Calculated properties

Crystal, System, Theory, Remark, Result
amorphous Ga-Zn mixed oxide with a molar Ga-to-Zn ratio of 5:1, "O atom (bonded to 2 Ga and 1 Zn; 2.94 Å from the defect) at interstitial H (charge -1; as H on metal; nearest metals Ga at 1.5 Å, Zn at 2.0 Å, Ga at 3.0 Å, Ga at 3.3 Å and Ga at 3.3 Å)", r²SCAN, "not checked against measurements; a learned potential made the glass; usually not the lowest form at this charge; includes a lasting rearrangement of the glass; without the cell's charged background, about 0.2 eV higher per unit of positive charge; with the core hole its sign may differ", initial-state O 1s core-level shift (CLS) from the mean O binding energy in the defect-free film -0.15 eV; initial-state ΔBE(O 1s) vs. the same atom without the defect 0.13 eV
"amorphous multicomponent oxide with In, Ga and Zn cations in a mole ratio of 1:2:1", "O atom (bonded to 1 In, 1 Ga and 1 Zn; to 1 In, 1 Ga and 2 Zn without the defect; 2.11 Å from the defect) at an O vacancy (charge +2; the missing O was bonded to 2 In, 1 Ga and 1 Zn; nearest metals Ga at 2.1 Å, In at 2.3 Å, Zn at 2.6 Å, In at 3.1 Å and Zn at 3.3 Å)", r²SCAN, "not checked against measurements; a learned potential made the glass; without the cell's charged background, about 0.2 eV higher per unit of positive charge; with the core hole its sign may differ", initial-state O 1s core-level shift (CLS) from the mean O binding energy in the defect-free film 0.53 eV; initial-state ΔBE(O 1s) vs. the same atom without the defect 0.51 eV
amorphous In-Ga oxide (In:Ga = 1:2), "O atom (bonded to 1 In and 2 Ga; 3.45 Å from the defect) at interstitial H (charge -1; as H on metal; nearest metals Ga at 1.7 Å, In at 1.9 Å, Ga at 3.0 Å, Ga at 3.3 Å and In at 3.3 Å)", r²SCAN, "not checked against measurements; a learned potential made the glass; usually not the lowest form at this charge; without the cell's charged background, about 0.2 eV higher per unit of positive charge; with the core hole its sign may differ", initial-state O 1s core-level shift (CLS) from the mean O binding energy in the defect-free film -0.60 eV; initial-state ΔBE(O 1s) vs. the same atom without the defect -0.48 eV
amorphous In-Ga oxide (In:Ga = 1:5), "O atom (neighbours Ga at 1.83 Å (which has 4 O), Ga at 1.84 Å (5 O), Ga at 2.02 Å (5 O)), defect-free, quenched sample 4", r²SCAN, not checked against measurements; a learned potential made the glass, initial-state O 1s core-level shift (CLS) from the mean O binding energy in the defect-free film -0.12 eV
amorphous In-Zn oxide (In:Zn = 5:1), "O atom (bonded to 3 In; 2.91 Å from the defect) at an O vacancy with one H 4.1 Å away (charge +1; as H on metal; the missing O was bonded to 4 In; the metals nearest to the vacant site are In at 2.2 Å, In at 2.3 Å, In at 2.5 Å, In at 2.7 Å and Zn at 2.9 Å)", r²SCAN, "not checked against measurements; a learned potential made the glass; without the cell's charged background, about 0.2 eV higher per unit of positive charge; with the core hole its sign may differ", initial-state O 1s core-level shift (CLS) from the mean O binding energy in the defect-free film -0.54 eV; initial-state ΔBE(O 1s) vs. the same atom without the defect 0.01 eV
amorphous In-Ga-Zn oxide (In:Ga:Zn = 2:3:1), "O atom (of a hydroxyl; neighbours Ga at 2.02 Å (which has 5 O), Ga at 2.04 Å (6 O), Ga at 2.23 Å (5 O); H at 0.969 Å; 0.97 Å from the defect) at interstitial H (charge -1; as a hydroxyl; nearest metals Ga at 2.4 Å, Ga at 2.5 Å, In at 2.6 Å, Ga at 2.7 Å and In at 2.9 Å)", r²SCAN, "not checked against measurements; a learned potential made the glass; it may ionize in a larger cell; metals trap two of the electrons, and in HSE06 such forms are almost never as stable as charge +1; without the cell's charged background, about 0.2 eV higher per unit of positive charge; with the core hole its sign may differ", initial-state O 1s core-level shift (CLS) from the mean O binding energy in the defect-free film 0.75 eV; initial-state ΔBE(O 1s) vs. the same atom without the defect 1.66 eV
amorphous In-Ga oxide (In:Ga = 2:1), "O atom (bonded to 2 In and 2 Ga; 3.83 Å from the defect) at an O vacancy (charge +2; the missing O was bonded to 1 In and 2 Ga; nearest metals Ga at 2.1 Å, In at 2.2 Å, Ga at 2.6 Å, Ga at 2.8 Å and In at 3.6 Å)", r²SCAN, "not checked against measurements; a learned potential made the glass; includes a lasting rearrangement of the glass; without the cell's charged background, about 0.2 eV higher per unit of positive charge; with the core hole its sign may differ", initial-state O 1s core-level shift (CLS) from the mean O binding energy in the defect-free film 0.24 eV; initial-state ΔBE(O 1s) vs. the same atom without the defect 0.03 eV
"amorphous multicomponent oxide with In, Ga and Zn cations in a mole ratio of 3:2:1", "O atom (bonded to 3 In and 1 Ga; 3.71 Å from the defect) at an O vacancy holding one H (charge -1; as H on metal; the missing O was bonded to 1 In, 2 Ga and 1 Zn; nearest metals Ga at 1.8 Å, In at 1.9 Å, Ga at 2.3 Å, Zn at 2.3 Å and Ga at 3.5 Å)", r²SCAN, "not checked against measurements; a learned potential made the glass; metals trap two of the electrons, and in HSE06 such forms are almost never as stable as charge +1; without the cell's charged background, about 0.2 eV higher per unit of positive charge; with the core hole its sign may differ", initial-state O 1s core-level shift (CLS) from the mean O binding energy in the defect-free film 0.01 eV; initial-state ΔBE(O 1s) vs. the same atom without the defect 0.10 eV
"amorphous multicomponent oxide with In, Ga and Zn cations in a mole ratio of 2:1:3", "O atom (bonded to 2 In and 1 Ga; 2.95 Å from the defect) at an O vacancy holding one H (charge -1; as H on metal; the missing O was bonded to 2 In, 1 Ga and 1 Zn; nearest metals In at 1.8 Å, In at 2.2 Å, Ga at 2.4 Å, Zn at 2.8 Å and Zn at 3.4 Å)", r²SCAN, "not checked against measurements; a learned potential made the glass; it may ionize in a larger cell; metals trap two of the electrons, and in HSE06 such forms are almost never as stable as charge +1; includes a lasting rearrangement of the glass; without the cell's charged background, about 0.2 eV higher per unit of positive charge; with the core hole its sign may differ", initial-state O 1s core-level shift (CLS) from the mean O binding energy in the defect-free film -0.44 eV; initial-state ΔBE(O 1s) vs. the same atom without the defect -0.07 eV
amorphous Ga-Zn mixed oxide with a molar Ga-to-Zn ratio of 1:1, "O atom (bonded to 1 Ga and 2 Zn; 3.31 Å from the defect) at interstitial H (charge +1; as a hydroxyl; nearest metals Zn at 2.5 Å, Ga at 2.5 Å, Zn at 2.5 Å, Zn at 2.6 Å and Ga at 2.8 Å)", r²SCAN, "not checked against measurements; a learned potential made the glass; includes a lasting rearrangement of the glass; without the cell's charged background, about 0.2 eV higher per unit of positive charge; with the core hole its sign may differ", initial-state O 1s core-level shift (CLS) from the mean O binding energy in the defect-free film -0.57 eV; initial-state ΔBE(O 1s) vs. the same atom without the defect 0.04 eV
amorphous In-Ga-Zn oxide (In:Ga:Zn = 3:1:1), "O atom (bonded to 4 In; 3.64 Å from the defect) at interstitial H (charge +1; as a hydroxyl; nearest metals In at 2.6 Å, Ga at 2.7 Å, In at 2.7 Å, In at 2.9 Å and In at 3.0 Å)", r²SCAN, "not checked against measurements; a learned potential made the glass; without the cell's charged background, about 0.2 eV higher per unit of positive charge; with the core hole its sign may differ", initial-state O 1s core-level shift (CLS) from the mean O binding energy in the defect-free film -0.03 eV; initial-state ΔBE(O 1s) vs. the same atom without the defect 0.19 eV
amorphous Ga-Zn mixed oxide with a molar Ga-to-Zn ratio of 2:1, "O atom (bonded to 2 Ga and 1 Zn; 3.97 Å from the defect) at interstitial H (charge +1; as a hydroxyl; nearest metals Zn at 2.3 Å, Ga at 2.4 Å, Ga at 2.9 Å, Zn at 3.0 Å and Ga at 3.1 Å)", r²SCAN, "not checked against measurements; a learned potential made the glass; includes a lasting rearrangement of the glass; without the cell's charged background, about 0.2 eV higher per unit of positive charge; with the core hole its sign may differ", initial-state O 1s core-level shift (CLS) from the mean O binding energy in the defect-free film 0.33 eV; initial-state ΔBE(O 1s) vs. the same atom without the defect 0.38 eV